Simulation summary

Within r2SCAN meta-GGA, HfWPd₂Si₂ (No. 31) (remark: doubtful: the cell and its end members may not have kept one structure) is found to have a ΔH_mix relative to WPdSi (Pnma) and HfPdSi (Pnma) of -9.429 meV per atom.